Calculated properties

[rev-vdW-DF2] RuOF4(a) → RuOF3(a) + F(a) on the Ru(0001) surface with a preadsorbed hydrogen density of 11.8 atoms/nm², 1.02 nm² of surface per periodic cell: Ru-F bond length in the transition state (breaking bond) = 2.60 Å, ν‡ (magnitude of the imaginary frequency, fixed slab) = 45 1/cm, net adsorbate charge at the transition state from Bader analysis = -1.55 e, zero-point vibrational energy correction to the forward reaction barrier = -0.02 eV
[rev-vdW-DF2] surface reaction Al(CH3CH(CH2)CH3)3(ads) + RuF5(ads) → Al(CH3CH(CH2)CH3)3F(ads) + RuF4(ads) on Al/Ru-terminated RuAl(110) (remark: close to its periodic image, so may depend on the cell's size; further bonds break past the saddle): Ru-F bond length in the transition state (breaking bond) = 2.15 Å, forming Al-F bond distance at the TS = 3.04 Å, ν‡ (magnitude of the imaginary frequency, fixed slab) = 129 1/cm, net adsorbate charge at the transition state from Bader analysis = -2.36 e, zero-point vibrational energy correction to the forward reaction barrier = 0.01 eV